{"compound": "Pca2₁ Hf0.5Zr0.5O2 with 6.25% Lu on cation sites, compensated by vacancies on 1.56% of O sites", "system": "stress-free, one quasi-random Hf15Zr15Lu2O63 cell, single domain, axis 1 the long one and 3 along the polarization as counted from fluorite", "method": "r2SCAN", "remark": "not checked against measurements", "piezoelectric tensor element e33 [C/m²]": -1.18, "piezoelectric tensor element e31 [C/m²]": -1.51, "piezoelectric tensor element e32 [C/m²]": -1.49, "piezoelectric tensor element e15 [C/m²]": -0.23, "piezoelectric tensor element e24 [C/m²]": 0.65}
{"compound": "wurtzite GaN with Zn on 8.33% of the cation sites and Sn on 8.33% of the cation sites", "system": "stress-free, one quasi-random Ga40Zn4Sn4N48 cell, single domain", "method": "LDA", "remark": "not checked against measurements", "piezoelectric tensor element e33 [C/m²]": 0.95, "piezoelectric tensor element e31 [C/m²]": -0.51, "piezoelectric tensor element e15 [C/m²]": -0.35, "e31,f [C/m²]": -0.77}
{"compound": "Pca2₁ Hf0.5Zr0.5O2 with 3.12% Ca on cation sites, compensated by vacancies on 1.56% of O sites", "system": "(111) film at -2% biaxial strain, one quasi-random Zr16Hf15CaO63 cell, single domain, axis 1 the long one and 3 along the polarization as counted from fluorite", "method": "r²SCAN+rVV10", "remark": "not checked against measurements", "piezoelectric tensor element e33 [C/m²]": -1.89, "piezoelectric tensor element e31 [C/m²]": -0.96, "piezoelectric tensor element e32 [C/m²]": -1.79, "piezoelectric tensor element e15 [C/m²]": -0.10, "piezoelectric tensor element e24 [C/m²]": 0.68}
{"compound": "wurtzite AlN doped with 8.33% In on the cation sites", "system": "(0001) film at -3% biaxial strain, one quasi-random Al44In4N48 cell, single domain", "method": "LDA", "remark": "not checked against measurements", "piezoelectric tensor element e33 [C/m²]": 1.06, "piezoelectric tensor element e31 [C/m²]": -0.81, "piezoelectric tensor element e15 [C/m²]": -0.59, "e31,f [C/m²]": -1.10}
{"compound": "polar orthorhombic (Pca21) HfO2 with Al on 12.5% of the cation sites, Ti on 6.25% of the cation sites and compensating vacancies on 3.12% of the O sites", "system": "stress-free, one quasi-random Hf26Al4Ti2O62 cell, single domain, axis 1 the long one and 3 along the polarization as counted from fluorite", "method": "r²SCAN+rVV10", "remark": "not checked against measurements; the polar phase is strongly distorted", "piezoelectric tensor element e33 [C/m²]": -2.28, "piezoelectric tensor element e31 [C/m²]": -2.15, "piezoelectric tensor element e32 [C/m²]": -1.83, "piezoelectric tensor element e15 [C/m²]": -0.28, "piezoelectric tensor element e24 [C/m²]": 0.67}
{"compound": "scandium-doped wurtzite GaN (25% of cation sites) with dopants only in alternate basal planes", "system": "stress-free, Ga36Sc12N48 cell, single domain", "method": "HSE06", "remark": "not checked against measurements", "piezoelectric tensor element e33 [C/m²]": 1.15, "piezoelectric tensor element e31 [C/m²]": -0.41, "piezoelectric tensor element e15 [C/m²]": -0.29, "e31,f [C/m²]": -0.86}
{"compound": "wurtzite AlN with Ca on 8.33% of the cation sites and Ti on 8.33% of the cation sites", "system": "(0001) film at +1% biaxial strain, one quasi-random Al40Ca4Ti4N48 cell, single domain", "method": "r2SCAN", "remark": "not checked against measurements", "piezoelectric tensor element e33 [C/m²]": 1.86, "piezoelectric tensor element e31 [C/m²]": -0.47, "piezoelectric tensor element e15 [C/m²]": -0.23, "e31,f [C/m²]": -1.24}
{"compound": "wurtzite AlN alloyed with Be and Hf at 12.5% and 12.5% of the cation sites, respectively", "system": "stress-free, one quasi-random Al36Be6Hf6N48 cell, single domain", "method": "PBEsol", "remark": "not checked against measurements", "piezoelectric tensor element e33 [C/m²]": 2.55, "piezoelectric tensor element e31 [C/m²]": -0.79, "piezoelectric tensor element e15 [C/m²]": -0.24, "e31,f [C/m²]": -2.03}
{"compound": "La- and Cl-doped o-ZrO2 (Pca2₁), La on 3.12% of cation sites and Cl on 1.56% of anion sites", "system": "stress-free, one quasi-random Zr31LaO63Cl cell, single domain, axis 1 the long one and 3 along the polarization as counted from fluorite", "method": "HSE06", "remark": "not checked against measurements", "piezoelectric tensor element e33 [C/m²]": -1.46, "piezoelectric tensor element e31 [C/m²]": -2.26, "piezoelectric tensor element e32 [C/m²]": -1.85, "piezoelectric tensor element e15 [C/m²]": -0.39, "piezoelectric tensor element e24 [C/m²]": 0.57}
{"compound": "Si-doped wurtzite AlN with Si on 6.25% of cation sites and charge-compensating vacancies on 2.08% of cation sites", "system": "(0001) film at +1% biaxial strain, one quasi-random Al44Si3N48 cell, single domain", "method": "r²SCAN+rVV10", "remark": "not checked against measurements", "piezoelectric tensor element e33 [C/m²]": 1.70, "piezoelectric tensor element e31 [C/m²]": -0.52, "piezoelectric tensor element e15 [C/m²]": -0.25, "e31,f [C/m²]": -1.03}
{"compound": "wurtzite AlN with Dy on 16.7% of the cation sites", "system": "stress-free, one quasi-random Al40Dy8N48 cell, single domain", "method": "r²SCAN+rVV10", "remark": "not checked against measurements", "piezoelectric tensor element e33 [C/m²]": 1.70, "piezoelectric tensor element e31 [C/m²]": -0.71, "piezoelectric tensor element e15 [C/m²]": -0.38, "e31,f [C/m²]": -1.38}
{"compound": "wurtzite AlN alloyed with Ca and Hf at 16.7% and 16.7% of the cation sites, respectively", "system": "(0001) film at +2% biaxial strain, one quasi-random Al32Ca8Hf8N48 cell, single domain", "method": "r²SCAN+rVV10", "remark": "not checked against measurements", "piezoelectric tensor element e33 [C/m²]": 2.23, "piezoelectric tensor element e31 [C/m²]": -0.55, "piezoelectric tensor element e15 [C/m²]": -0.18, "e31,f [C/m²]": -1.86}
{"compound": "wurtzite AlN doped with 8.33% Gd on the cation sites", "system": "stress-free, one quasi-random Al44Gd4N48 cell, single domain", "method": "r2SCAN", "remark": "not checked against measurements", "piezoelectric tensor element e33 [C/m²]": 1.56, "piezoelectric tensor element e31 [C/m²]": -0.61, "piezoelectric tensor element e15 [C/m²]": -0.33, "e31,f [C/m²]": -1.14}
{"compound": "Ta- and N-doped o-HfO2 (Pca2₁), Ta on 12.5% of cation sites and N on 6.25% of anion sites", "system": "stress-free, one quasi-random Hf28Ta4O60N4 cell, single domain, axis 1 the long one and 3 along the polarization as counted from fluorite", "method": "PBEsol", "remark": "not checked against measurements", "piezoelectric tensor element e33 [C/m²]": -1.14, "piezoelectric tensor element e31 [C/m²]": -1.74, "piezoelectric tensor element e32 [C/m²]": -1.44, "piezoelectric tensor element e15 [C/m²]": -0.32, "piezoelectric tensor element e24 [C/m²]": 0.72}
{"compound": "wurtzite GaN alloyed with Mg and Ta at 4.17% and 2.08% of the cation sites, respectively", "system": "stress-free, one quasi-random Ga45Mg2TaN48 cell, single domain", "method": "PBEsol", "remark": "not checked against measurements", "piezoelectric tensor element e33 [C/m²]": 0.82, "piezoelectric tensor element e31 [C/m²]": -0.43, "piezoelectric tensor element e15 [C/m²]": -0.29, "e31,f [C/m²]": -0.65}
{"compound": "ZrO2 (polar orthorhombic, Pca2_1) with Si on 6.25% of cation sites, dopants filling adjacent cation planes in turn, the planes perpendicular to the orthorhombic c axis of the polar phase", "system": "stress-free, Zr30Si2O64 cell, single domain, axis 1 the long one and 3 along the polarization as counted from fluorite", "method": "HSE06", "remark": "not checked against measurements", "piezoelectric tensor element e33 [C/m²]": -1.47, "piezoelectric tensor element e31 [C/m²]": -2.14, "piezoelectric tensor element e32 [C/m²]": -1.95, "piezoelectric tensor element e15 [C/m²]": -0.39, "piezoelectric tensor element e24 [C/m²]": 0.58}
{"compound": "wurtzite GaN with Sr on 4.17% of the cation sites and Hf on 4.17% of the cation sites", "system": "stress-free, one quasi-random Ga44Sr2Hf2N48 cell, single domain", "method": "r2SCAN", "remark": "not checked against measurements", "piezoelectric tensor element e33 [C/m²]": 0.90, "piezoelectric tensor element e31 [C/m²]": -0.41, "piezoelectric tensor element e15 [C/m²]": -0.29, "e31,f [C/m²]": -0.68}
{"compound": "Gd–Ce co-doped polar o-phase ZrO2 (Pca2_1) with Gd on 6.25% and Ce on 3.12% of cation sites, compensated by vacancies on 1.56% of O sites", "system": "stress-free, one quasi-random Zr29Gd2CeO63 cell, single domain, axis 1 the long one and 3 along the polarization as counted from fluorite", "method": "r2SCAN", "remark": "not checked against measurements", "piezoelectric tensor element e33 [C/m²]": -1.32, "piezoelectric tensor element e31 [C/m²]": -1.46, "piezoelectric tensor element e32 [C/m²]": -1.76, "piezoelectric tensor element e15 [C/m²]": -0.18, "piezoelectric tensor element e24 [C/m²]": 0.73}
{"compound": "Pca2₁ ZrO2 with 3.12% Sr on cation sites, compensated by vacancies on 1.56% of O sites", "system": "(111) film at +3% biaxial strain, one quasi-random Zr31SrO63 cell, single domain, axis 1 the long one and 3 along the polarization as counted from fluorite", "method": "r2SCAN", "remark": "not checked against measurements; the polar phase is strongly distorted", "piezoelectric tensor element e33 [C/m²]": -1.68, "piezoelectric tensor element e31 [C/m²]": -3.18, "piezoelectric tensor element e32 [C/m²]": -3.14, "piezoelectric tensor element e15 [C/m²]": -0.32, "piezoelectric tensor element e24 [C/m²]": 0.92}
{"compound": "La–Ga co-doped polar o-phase Hf0.5Zr0.5O2 (Pca2_1) with La on 6.25% and Ga on 6.25% of cation sites, compensated by vacancies on 3.12% of O sites", "system": "stress-free, one quasi-random Hf14Zr14La2Ga2O62 cell, single domain, axis 1 the long one and 3 along the polarization as counted from fluorite", "method": "r2SCAN", "remark": "not checked against measurements", "piezoelectric tensor element e33 [C/m²]": -1.22, "piezoelectric tensor element e31 [C/m²]": -1.38, "piezoelectric tensor element e32 [C/m²]": -1.46, "piezoelectric tensor element e15 [C/m²]": -0.22, "piezoelectric tensor element e24 [C/m²]": 0.42}
{"compound": "wurtzite Al0.67Sc0.33N doped with 25% Ga on the cation sites", "system": "stress-free, one quasi-random Al20Sc16Ga12N48 cell, single domain", "method": "r2SCAN", "remark": "not checked against measurements", "piezoelectric tensor element e33 [C/m²]": 2.10, "piezoelectric tensor element e31 [C/m²]": -0.64, "piezoelectric tensor element e15 [C/m²]": -0.24, "e31,f [C/m²]": -1.84}
{"compound": "Pca2₁ Hf0.5Zr0.5O2 with 18.8% In on cation sites, compensated by vacancies on 4.69% of O sites", "system": "stress-free, one quasi-random Hf13Zr13In6O61 cell, single domain, axis 1 the long one and 3 along the polarization as counted from fluorite", "method": "HSE06", "remark": "not checked against measurements; the polar phase is strongly distorted; a more distorted form of the stress-free polar phase is lower", "piezoelectric tensor element e33 [C/m²]": -0.51, "piezoelectric tensor element e31 [C/m²]": -0.67, "piezoelectric tensor element e32 [C/m²]": -0.94, "piezoelectric tensor element e15 [C/m²]": -0.06, "piezoelectric tensor element e24 [C/m²]": 0.36}
{"compound": "Pca2₁ Hf0.5Zr0.5O2 with 3.12% Mg on cation sites, compensated by vacancies on 1.56% of O sites", "system": "(111) film at -1% biaxial strain, one quasi-random Zr16Hf15MgO63 cell, single domain, axis 1 the long one and 3 along the polarization as counted from fluorite", "method": "r²SCAN+rVV10", "remark": "not checked against measurements", "piezoelectric tensor element e33 [C/m²]": -1.53, "piezoelectric tensor element e31 [C/m²]": -1.23, "piezoelectric tensor element e32 [C/m²]": -1.60, "piezoelectric tensor element e15 [C/m²]": -0.19, "piezoelectric tensor element e24 [C/m²]": 0.68}
{"compound": "wurtzite Ga0.75Sc0.25N doped with 12.5% Y on the cation sites", "system": "stress-free, one quasi-random Ga30Sc12Y6N48 cell, single domain", "method": "PBEsol", "remark": "not checked against measurements", "piezoelectric tensor element e33 [C/m²]": 2.27, "piezoelectric tensor element e31 [C/m²]": -0.63, "piezoelectric tensor element e15 [C/m²]": -0.25, "e31,f [C/m²]": -2.06}